DFT results

TiCo4Pt intermetallic (F-43m) by GGA-PBEsol -> elastic tensor component C44 92.72 GPa, highest spin moment of any atom 1.428 μ_B, magnetocrystalline anisotropy energy E_MCA (positive favors an easy axis) 0.000 meV/atom, K_u 0.000 MJ/m³, local orbital moment on the most magnetic species 0.051 μ_B, Hill-averaged Poisson ratio 0.329
Nb8Cu intermetallic (I4/mmm) by GFN1-xTB (tight binding) -> elastic tensor component C44 42.25 GPa, Hill-averaged Poisson ratio 0.371, longitudinal wave velocity of the polycrystalline aggregate 3.949 km s⁻¹, transverse acoustic velocity v_T in polycrystalline form 1.790 km s⁻¹, Debye temperature from elastic wave velocities 227.4 K
tungsten cobalt nickel germanide (WCoNi2Ge2) (P4mm) by PET-OMat-S (machine-learned potential) -> elastic tensor component C44 31.96 GPa, Hill-averaged Poisson ratio 0.391
Cd5ZnS4Te2 (P3m1) by Stillinger-Weber (force field) -> elastic tensor component C44 27.47 GPa, Hill-averaged Poisson ratio 0.292, longitudinal wave velocity of the polycrystalline aggregate 4.388 km s⁻¹, transverse acoustic velocity v_T in polycrystalline form 2.377 km s⁻¹, Debye temperature from elastic wave velocities 264.8 K